## YNi₂Zn₂ [I4/mmm]
LDA results
mass per unit volume: 7.54 g/cm³
electronic DOS g(EF): 0.51 per eV per atom